DFT results

We ran rev-vdW-DF2 on the surface reaction BHCl$_{2}$_ads → BCl$_{2}$_ads + H_ads on single-crystal Mo(110) and found that its breaking B-H bond distance at the TS is 1.87 Å, its abs(ν$_{imag}$) at the TS, rigid slab is 818 cm⁻¹, its net adsorbate charge at the transition state from Bader analysis is -1.01 e and its change in forward activation energy on including zero-point energy is -0.12 eV.
We ran rev-vdW-DF2 on the reaction BH* → B* + H* on Ru(10-11) and found that its breaking B-H bond distance at the TS is 1.70 Å, its abs(ν$_{imag}$) at the TS, rigid slab is 539 cm⁻¹, its net adsorbate charge at the transition state from Bader analysis is -0.22 e and its change in forward activation energy on including zero-point energy is -0.06 eV.
We ran rev-vdW-DF2 on the conversion of surface-bound BH$_{3}$ to surface-bound BH$_{2}$ and one H adatom on Rh(111) with acac preadsorbed at an areal density of 1.3 nm⁻² (1.57 nm² cell, acac: acetylacetonate) and found that its breaking B-H bond distance at the TS is 2.02 Å, its abs(ν$_{imag}$) at the TS, rigid slab is 212 cm⁻¹, its net adsorbate charge at the transition state from Bader analysis is 0.07 e and its change in forward activation energy on including zero-point energy is -0.06 eV.
When the reaction BH* → B* + H* on Ni(111) is calculated with rev-vdW-DF2, the breaking B-H bond distance at the TS is 1.38 Å, the abs(ν$_{imag}$) at the TS, rigid slab is 196 cm⁻¹, the net adsorbate charge at the transition state from Bader analysis is -0.03 e and the change in forward activation energy on including zero-point energy is -0.11 eV.